PET-OMat-S (machine-learned potential) gives Al$_{2}$PbS$_{4}$ in I422, No. 97 a heat of formation of -0.94 eV per atom.

r²SCAN+D3(BJ)-ATM gives AlNbO4 in Pnc2 a heat of formation of -3.07 eV per atom.

vdW-DF3-opt1 gives matlockite-type PbFBr a heat of formation of -1.89 eV per atom.

LDA predicts that AuNa$_{3}$I$_{2}$ in I4/mmm, No. 139 has a heat of formation of -0.97 eV per atom.

r²SCAN predicts that Al$_{3}$PO$_{7}$ in R3m, No. 160 has a heat of formation of -3.05 eV per atom.

GGA-PBEsol gives Li$_{5}$LuF$_{8}$ in I$\bar{4}$m2, No. 119 a heat of formation of -3.23 eV per atom.

LDA predicts that InBiSb$_{2}$Te$_{6}$ in Cm, No. 8 has a heat of formation of -0.18 eV per atom.

PET-OMat-S (machine-learned potential) gives CaCd3ZnTe5 in R3m a heat of formation of -0.63 eV per atom.

HSE gives NiTaAs in P6$_{3}$/mmc, No. 194 a heat of formation of -0.40 eV per atom.

r²SCAN+SOC gives Sb2AlNAs2 in P3m1 a heat of formation of 0.26 eV per atom.

GGA-PBEsol predicts that Tl$_{2}$Ba$_{3}$O$_{6}$ in I4/mmm, No. 139 has a heat of formation of -1.81 eV per atom.

r²SCAN gives ordered Cd$_{0.25}$Zn$_{0.75}$O in P$\bar{4}$m2, No. 115 a heat of formation of -1.49 eV per atom.